{"compound": "cadmium diarsenide", "space_group": "I4_122", "system": "substitutional platinum impurity at the arsenic site, 1/16 substitution", "method": "HSE06 hybrid DFT", "remark": "doubtful: it includes the strain energy of another functional's geometry", "substitutional energy [eV]": 1.53}
{"compound": "In3Ga3As5Sb", "space_group": "Pmm2", "system": "Zn substituting for In (next to 4 As), 1 in 6", "method": "DFT-LDA", "remark": "doubtful: it includes the strain energy of another functional's geometry", "substitutional energy [eV]": 0.63}
{"compound": "LiNbO2", "space_group": "R3m", "system": "Mo substituting for Nb, 1 in 13", "method": "DFT-LDA", "remark": "doubtful: it includes the strain energy of another functional's geometry", "substitutional energy [eV]": 3.13}
{"compound": "trititanium aluminide", "space_group": "Pm-3n", "system": "substitutional mercury impurity at the aluminum site, 1/8 substitution", "method": "OFR2", "remark": "doubtful: it includes the strain energy of another functional's geometry", "substitutional energy [eV]": 0.17}
{"compound": "W-Mo-Pt-Al compound WMoPtAl9", "space_group": "P312", "system": "substitutional tin impurity at the aluminum site (site 4 of 4), 1/27 substitution", "method": "r²SCAN+rVV10", "remark": "doubtful: it includes the strain energy of another functional's geometry", "substitutional energy [eV]": 1.22}
{"compound": "Ru2Y2BSi2", "space_group": "C2/m", "system": "substitutional chlorine impurity at the boron site, 1/4 substitution", "method": "DFT (PBEsol)", "substitutional energy [eV]": 0.75}
{"compound": "Ba2SrSn2Sb4", "space_group": "C2/m", "system": "Ge substituting for Sb (7-fold site), 1 in 16", "method": "HSE06 hybrid DFT", "substitutional energy [eV]": 0.35}
{"compound": "fergusonite lutetium orthoniobate", "system": "substitutional calcium impurity at the lutetium site, 1/4 substitution", "method": "MACE-MPA-0+D3(BJ) (machine-learned potential)", "substitutional energy [eV]": 3.31}
{"compound": "indium gallium arsenide (InGa6As7)", "space_group": "Imm2", "system": "substitutional germanium impurity at the gallium site (site 2 of 3), 1/12 substitution", "method": "r²SCAN+D3(BJ)-ATM", "remark": "doubtful", "substitutional energy [eV]": 1.59}
{"compound": "lithium antimony hexafluoride", "space_group": "R-3", "system": "substitutional mercury impurity at the lithium site, 1/4 substitution", "method": "r²SCAN+D4", "substitutional energy [eV]": 6.08}
{"compound": "Sc-Pt-Ag compound Sc4Pt3Ag", "space_group": "R-3m", "system": "substitutional titanium impurity at the scandium site (8-fold site), 1/16 substitution", "method": "HSE06 hybrid DFT", "substitutional energy [eV]": 0.96}
{"compound": "NaCl-type manganese mononitride", "system": "substitutional fluorine impurity at the nitrogen site, 1/16 substitution", "method": "TM", "remark": "not the ground state; doubtful: it includes the strain energy of another functional's geometry", "substitutional energy [eV]": -1.44}
{"compound": "Ti-Ta-Co-Al compound TiTaCo2Al4", "space_group": "P4mm", "system": "substitutional vanadium impurity at the tantalum site, 1/4 substitution", "method": "r2SCAN meta-GGA", "substitutional energy [eV]": 0.19}
{"compound": "Zr3Ga5", "space_group": "Cmcm", "system": "Na substituting for Zr (9-fold site), 1 in 12", "method": "vdW-DF2", "substitutional energy [eV]": 1.36}
{"compound": "FeGe2", "space_group": "I4/mcm", "system": "Pd substituting for Ge, 1 in 16", "method": "r2SCAN meta-GGA", "substitutional energy [eV]": -0.09}
{"compound": "Lu-Ag-Sn compound LuAgSn", "space_group": "P31m", "system": "substitutional bismuth impurity at the tin site (next to 3 Ag and 6 Lu), 1/9 substitution", "method": "DFT (PBEsol)", "substitutional energy [eV]": 0.57}